Simulation summary

Q: What does ωB97M-V//r2SCAN+rVV10 give for RuO4 adsorbed on NH$_2$-terminated α-cristobalite SiO$_2$(101) (4.9 NH$_2$/nm²) (surface cell area 1.63 nm²) (remark: not checked against measurements; the slab has a lower form; the surface is metastable, as it has a lower form)?
A: The non-dissociative adsorption energy (negative if bound) is -0.39 eV.